DFT results

Li3Y2Zr5N9 (space group R3m)
functional: DFT-PBEsol
cell volume per atom: 11.8 Å3/atom

beta-divanadium nitride
functional: DFT (r2SCAN)
cell volume per atom: 10.3 Å3/atom